amorphous HfO₂ with 6.7 OH groups/nm², surface Hf atom (bonded to 6 O, and to F of the adsorbate; 3.1 Å below the adsorbate-free surface's top heavy atom) beside reacted ClF3 (split into ClF (with no bond to the surface) and 2 × F (on Hf)), surface concentration Γ = 0.84 nm⁻² by r²SCAN on r²SCAN+rVV10 geometries (remark: one small patch, and a learned potential made the glass; other products may be lower) => ground-state QTAIM charge of Hf 2.68 e, final-state partial charge on Hf from Bader analysis, including the charge of the core hole 2.84 e